First-principles data

Q: What does rev-vdW-DF2 give for the reaction CH3CH(CH3)OH* → CH3C(CH3)OH* + H* on Ru(0001) precovered with 1.3 hfac per nm² (1.59 nm² cell, hfac: hexafluoroacetylacetonate)?
A: The C-H bond length in the transition state (breaking bond) is 1.53 Å, the magnitude of the TS imaginary frequency with the slab atoms held fixed is 810 cm⁻¹, the net QTAIM charge on the adsorbate in the transition state is 0.05 e and the ZPVE correction to the forward barrier height is -0.17 eV.

Task: estimate the rev-vdW-DF2 result for the reaction of adsorbed C₆H₆ with adsorbed O to form adsorbed cyclic CCHCHCHCHCH and adsorbed OH on Rh(100).
Answer: C-H bond length in the transition state (breaking bond) 1.62 Å, hydrogen-oxygen distance in the activated complex (bond being formed) 1.08 Å, magnitude of the TS imaginary frequency with the slab atoms held fixed 247 cm⁻¹, net QTAIM charge on the adsorbate in the transition state -0.80 e and ZPVE correction to the forward barrier height -0.10 eV